Computed values

Within r2SCAN+rVV10, the band of the C-C stretch of CH3 bonded to C (mixed with the O-C stretch of CH bonded to two C and O; the lower in wavenumber of 2 such; one mode per cell) at the reacting site before the step O-AlMe(OiPr)* + H2O → O-Al(OH)(OiPr)* + CH4 (earlier: AlMe2(OiPr) monomer binds at O-H and loses Me as CH4) on amorphous InGaZnO₄ surface model (OH coverage = 6.9 nm⁻²) (A_cell = 1.2 nm²) (remark: not checked against measurements; one small patch, and a learned potential made the glass) is found to have an infrared intensity (per cell, field normal to the surface) of 26 km/mol.
Within rev-vdW-DF2, the band of the umbrella of CH3 bonded to C (mixed with the bend of CH bonded to two C and O; 5 modes per cell) at the reacting site after the step O-SiMe3* + [AlMe2(OiPr)]2 → O-Al2Me3(OiPr)2* + SiMe4 (earlier: SiMe3(NMe2) binds at O-H and loses NMe2 as HNMe2) on α-cristobalite SiO₂(101) surface with 4.9 single silanol groups per nm² (A_cell = 1.6 nm²) (remark: not checked against measurements; the product may have lower forms) is found to have an infrared intensity (per cell, field normal to the surface) of 18 km/mol.
Within PBEsol, the band of the bend of CH bonded to two C (mixed with the bend of CH bonded to two C and Ru; one mode per cell) at the reacting site before the step C5H5* + H* → CpH (earlier: CpH dissociates at a bond to H) on bare Ru(0001) (1.0 nm² cell) (remark: not checked against measurements) is found to have an infrared intensity (per cell, field normal to the surface) of 0.2 km/mol.
Within PBEsol, the band of the antisymmetric Al-O stretch of O bonded to three Al and Mo (2 modes per cell) at the reacting site after the step MoCl5 → MoCl4* + Cl* on Al₂O₃(0001) (α phase, bare surface) (A_cell = 1.4 nm²) (remark: not checked against measurements; the product may have lower forms; less sure, as it couples to atoms that were held) is found to have an infrared intensity (per cell, field normal to the surface) of 40 km/mol.
The band of the torsion of NH2 bonded to Ga (mixed with the Ga-N stretch of NH2 bonded to Ga; the 2nd highest in wavenumber of 4 such; one mode per cell) on GaN(0001), with NH2 on three in four of the top Ga atoms and NH3 on the rest (1.0 nm² cell) was studied in PBEsol (remark: not checked against measurements; the slab has an unscreened polarization field), where its infrared intensity (per cell, field normal to the surface) equals 0.2 km/mol.
Within r2SCAN+rVV10, the band of the twist of SiH2 bonded to two Si (2 modes per cell) at the reacting site before the step H* + H* → H2(g) (with both atoms from the first of two neighbouring top atoms that aren't dimerised (SiH-H and SiH-H); each site atom also has an outer H) on (2×1) phase of H-covered Si(001) (A_cell = 2.4 nm²) (remark: not checked against measurements) is found to have an infrared intensity (per cell, field normal to the surface) of 0.0 km/mol.
Within r2SCAN+rVV10, the band of the bend of CH bonded to two C and Ir (the 2nd highest in wavenumber of 5 such; one mode per cell) at the reacting site after the step RuCp2 → Ru(C5H5)* + C5H5* on bare Ir(111) (1.0 nm² cell) (remark: not checked against measurements; the product may have lower forms) is found to have an infrared intensity (per cell, field normal to the surface) of 0.0 km/mol.
The band of the antisymmetric Mo-O stretch of O bonded to two Hf and Mo (mixed with the skeletal bend at Hf bonded to seven O; skeletal bend at Mo bonded to five O; the higher in wavenumber of 2 such; one mode per cell) at the reacting site after the step O-H* + O-MoO2Cl* → (O)2MoO2* + HCl (earlier: MoO2Cl2 binds at O-H and loses Cl as HCl) on hydroxylated (001)-oriented monoclinic HfO₂ surface with 7.6 × 10¹⁴ bridging OH/cm² (A_cell = 1.1 nm²) was studied in r2SCAN+rVV10 (remark: not checked against measurements; the product may have lower forms; less sure, as it couples to atoms that were held), where its infrared intensity (per cell, field normal to the surface) equals 6.7 km/mol.